{"formula": "CaAgBi", "sg": "P63mc", "case": "(11-20) surface", "xc": "r2SCAN", "E_vac − EF [eV]": 3.85}